DFT results

[LAK on r2SCAN geometries] amorphous InGaZnO₄, In atom (bonded to 6 O; 3.65 Å from the defect) at an O vacancy holding one H (charge -1; as H on metal; the missing O was bonded to 1 In, 1 Ga and 2 Zn; nearest metals Ga at 1.7 Å, Zn at 2.0 Å, Zn at 2.4 Å, In at 3.1 Å and Ga at 3.2 Å) (remark: such values missed their lab check, which had only other elements; a learned potential made the glass; it may ionize in a larger cell; metals trap two of the electrons, and in HSE06 such forms are almost never as stable as charge +1): QCC C_Q for In-115 = 181 MHz